Simulation summary

With r²SCAN+rVV10, we obtain for a free-standing (010) film of 6 cation layers cut from monoclinic (P21/c) ZrO2 (with 4 H2O taken up on each face per 27 Å² cell) (remark: not checked against measurements) an energy relative to the bulk monoclinic (P21/c) phase and free H2O at 0 K of -301.3 meV per cation.